[LC-ωPBE-D3(BJ)/SMD//B3LYP-D4] aqueous-phase hydrolysis of the Ge-Si linkage by water in the GeH(GeH3)2-SiH3 cluster representing SiGe, microsolvated by 3 additional waters, in pure water, direct adduct-free channel (remark: this method missed its lab check; in ωB97M-V/SMD it lies below a neighboring minimum, so is no barrier from that side): ΔG(TS2, 2 H transfers) vs. separated reactants at 25 °C = 190.5 kJ/mol